Simulation summary

Within r2SCAN+U, Gd2Ni2O5 (space group P21/c) (remark: the magnetic order is undecided) is found to have a magnetisation μ_0M of 0.36 T and a lowest energy among non-FM spin configurations, referenced to FM of -46 meV per magnetic atom.